Simulation summary

We ran r²SCAN + spin-orbit coupling on Bi4Au3La3 (I-43d, No. 220) (remark: The undoped crystal's own electrons and holes change the coefficient by 10 μV/K or more up to 10¹⁸ per cm³ at 300 K, up to 10²⁰ at 600 K and up to 10²⁰ at 900 K, and the second set's often at heavier doping and lower temperature too. Those values, of which some even have their sign reversed, hang on the gap, and on giving electrons and holes the same relaxation time. r2SCAN usually makes a gap too narrow. HSE06 gives these bands a gap of 0.49 eV) and found that its intrinsic Seebeck coefficient at room temperature is -475 uV/K, its intrinsic Seebeck coefficient at 600 K is -269 uV/K and its intrinsic Seebeck coefficient at 900 K is -186 uV/K.

When Sr3SbN (P63/mmc, No. 194) is calculated with r²SCAN + spin-orbit coupling, the intrinsic a-axis thermopower at 600 K is -73 uV/K, the intrinsic a-axis thermopower at 900 K is -98 uV/K, the intrinsic S_cc(600 K) is 333 uV/K and the intrinsic S_cc(900 K) is 167 uV/K.

When AuBS2 (C2/c, No. 15) is calculated with r²SCAN + spin-orbit coupling, the intrinsic S(900 K) along the σ_max axis is 246 uV/K, the Seebeck coeff. (intrinsic, 2nd most conductive direction, 900 K) is 453 uV/K and the thermoelectric power of the undoped crystal along its least conducting principal axis at 900 K is 13 uV/K.

We ran r²SCAN + spin-orbit coupling on ordered Hg0.5Zn0.5S (Cm, No. 8) (remark: The undoped crystal's own electrons and holes change the coefficient by 10 μV/K or more up to 10¹⁸ per cm³ at 900 K, and the second set's often at heavier doping and lower temperature too. Those values hang on the gap, and on giving electrons and holes the same relaxation time. r2SCAN usually makes a gap too narrow. HSE06 gives these bands a gap of 1.52 eV) and found that its intrinsic S(600 K) along the σ_max axis is -372 uV/K, its intrinsic S(900 K) along the σ_max axis is -267 uV/K, its Seebeck coeff. (intrinsic, 2nd most conductive direction, 600 K) is -602 uV/K, its Seebeck coeff. (intrinsic, 2nd most conductive direction, 900 K) is -392 uV/K, its thermoelectric power of the undoped crystal along its least conducting principal axis at 600 K is -626 uV/K and its thermoelectric power of the undoped crystal along its least conducting principal axis at 900 K is -397 uV/K.

When Sn2Hg2Sr (C2/m, No. 12) is calculated with r²SCAN + spin-orbit coupling (remark: The undoped crystal's own electrons and holes change the coefficient by 10 μV/K or more up to 10²¹ per cm³ at 300 K, up to 10²¹ at 600 K and up to 10²¹ at 900 K, and the second set's often at heavier doping and lower temperature too. Those values, of which some even have their sign reversed, hang on the overlap, and on giving electrons and holes the same relaxation time. r2SCAN can close a real gap), the intrinsic Seebeck coefficient at room temperature is -3 uV/K, the intrinsic Seebeck coefficient at 600 K is -8 uV/K and the intrinsic Seebeck coefficient at 900 K is -11 uV/K.

When Ca3P4 (Fdd2, No. 43) is calculated with r²SCAN + spin-orbit coupling (remark: The undoped crystal's own electrons and holes change the coefficient by 10 μV/K or more up to 10¹⁹ per cm³ at 900 K, and the second set's often at heavier doping and lower temperature too. Those values hang on the gap, and on giving electrons and holes the same relaxation time. r2SCAN usually makes a gap too narrow. HSE06 gives these bands a gap of 1.47 eV), the intrinsic Seebeck coefficient at 600 K is -507 uV/K and the intrinsic Seebeck coefficient at 900 K is -345 uV/K.

When Ca2BaTe3 (P-3m1, No. 164) is calculated with HSE06 + spin-orbit coupling, the intrinsic a-axis thermopower at 900 K is -279 uV/K and the intrinsic S_cc(900 K) is -239 uV/K.

When AgYBaSe3 (Cmcm, No. 63) is calculated with HSE06 + spin-orbit coupling, the intrinsic Seebeck coefficient at 900 K is -148 uV/K.